Calculated properties

formula; space group; system; functional; remark; result
gaseous SiClBr; -; name: bromochlorosilylene; binary-encounter-Bethe (BEB) theory on G0W0 levels//ωB97X-D3(BJ); not checked against measurements; incident electron energy at maximum ionization cross section 60 eV
2H-WSe2; -; complex formed by O at the Se position and the W vacancy (O(Se)–V(W)), 2H polytype, at the measured lattice, charge -2, C1 but nearly Cs symmetry, atom: the defect's O, with 2 W as neighbours; DFT-r2SCAN; the ground state's spin is unsure; "Einstein wavenumber ν̃_E in the stiffest direction with the remaining atoms held fixed 586 1/cm; single-atom vibrational frequency along the axis of intermediate stiffness with all other atoms frozen 453 1/cm; ν̃_E (softest axis, all other atoms fixed) 299 1/cm"
β-Ga2O3; C2/m; Al on Ga's site next to Si on Ga's site, charge +1, at a 6-fold site of Ga and a 4-fold site of Ga, Cs symmetry; PBEsol at r2SCAN's lattice; -; "mean Si–O distance (defect Si to 4 O neighbours) 1.663 Å; mean Al–O distance (defect Al to 3 O neighbours) 1.885 Å"
amorphous indium gallium zinc oxide with an atomic ratio of In:Ga:Zn = 1:3:6; -; "O atom (bonded to 4 Zn; 3.19 Å from the defect) at an O vacancy holding one H (charge +1; as H on metal; the missing O was bonded to 1 Ga and 3 Zn; nearest metals Zn at 1.7 Å, Zn at 2.1 Å, Ga at 2.7 Å, Zn at 2.7 Å and Ga at 3.5 Å)"; DFT-r2SCAN; "such values missed their lab check; a learned potential made the glass"; "¹⁷O QCC (C_Q) 1.62 MHz; quadrupolar asymmetry parameter ηQ 0.78"
4H-SiC; -; Mo at the Si position (Mo(Si)), 4H polytype, q = 0, S = 1, Si(k) site, ≈C_3v; PBEsol on HSE06 geometries; -; "integrated spin density summed over all C sites 0.29 electrons; integrated spin density summed over all Mo sites 1.40 electrons; integrated spin density summed over all Si sites 0.31 electrons"
aqueous conversion of [NbO(C3H2O4)(C3H3O4)(H2O)2] (pentagonal bipyramidal, singlet, ligand bound by 4 carboxyl O, protonated at carboxyl O) to [NbO(C3H3O4)(C3H4O4)(OH)2] (octahedral, singlet, ligand bound by 3 carboxyl O, protonated at carboxyl O ×3); -; "balanced by liquid water; ligand, in any protonation state: malonate"; ωB97M-V/SMD//B3LYP-D4 with 12 explicit outer waters and a learned potential's vibrations; "not checked against measurements; unsure by about 10 kJ/mol"; standard Gibbs energy difference (products − reactants) at 25 °C 16.0 kJ/mol
CH3CH(CH3)NH2* → CH3CH(CH3)NH* + H* on the Al-terminated NiAl(100) surface; -; -; rev-vdW-DF2; -; "breaking N-H bond distance at the TS 1.54 Å; imaginary frequency of the transition state (magnitude, rigid slab) 1244 1/cm; net Bader charge of the adsorbate at the transition state -0.92 e; zero-point energy correction to the forward activation energy -0.24 eV"
α-Al2O3; -; Rh at the Al position (Rh(Al)), charge -2, spin 1, about C3 symmetry, nucleus: O with 4 Al at 1.84 to 2.00 Å, 4.83 Å from the atom with the most spin, mean of 3 alike; DFT-HSE06; -; "¹⁷O isotropic hyperfine coupling constant -1.34 MHz; anisotropic ¹⁷O hyperfine coupling constant b (A∥ = a + 2b) -0.29 MHz; e²qQ/h for ¹⁷O 3.04 MHz; electric field gradient asymmetry parameter 0.42; N↑ − N↓ in the atom's Voronoi cell 0.003 electrons; local p-channel spin population (PAW-sphere projection) 0.002 electrons"
step HCHO* → CH2* + O* on TMM-precovered Ru(0001) (2.9 TMM/nm²); -; 1.02 nm² cell, tmm: trimethylenemethane; r2SCAN+rVV10//rev-vdW-DF2; not checked against measurements; reaction energy with each species adsorbed separately -0.98 eV
ScAl; Pm-3m; freestanding [110]-oriented nanowire, 0.45 nm in diameter,, 4 atoms/cell, cell formula Al2Sc2; DFT-r2SCAN; -; "broken-bond fraction of the ideal bulk-truncated structure (bulk bonds ≤ 3.51 Å) 64 %; fraction of undercoordinated atoms in the ideal bulk-cut structure 100 %"
bare GaN(10-10); -; "etch step (*N)2(*NH)GaF → the surface without it + GaF(g) (GaF leaving; once the site has reacted with 1 HF), 0.99 nm² cell"; RPBE//r2SCAN+rVV10; not checked against measurements; "reaction energy to separated products 4.87 eV; desorption energy E_des of the volatile product 2.03 eV"
diffusion of the interstitial H along the coincidence interface of RuAl(110) with Si-terminated 3C-SiC(111); -; 13:20 surface unit cells, twist angle 16.1°, in-plane strain in SiC of 0.8% and -1.3%; DFT-PBEsol; "the same calculation in r2SCAN missed its lab check; an idealized interface"; segregation energy relative to the same defect in bulk RuAl (negative = favourable) -0.71 eV